formula & case & theory & remark & ⁹¹Zr quadrupole coupling constant C$_{Q}$ [MHz] \\
\hline
monoclinic zirconium oxide & $\mathrm{Sc_{Zr}}$-$\mathrm{H_{i}}$ associate, charge -1, spin 1/2, about C1 symmetry, nucleus: Zr with 7 O at 2.13 to 2.26 Å, with the most spin & r2SCAN on HSE06 geometries & not checked against measurements; this charge is never the stable one & -27.8 \\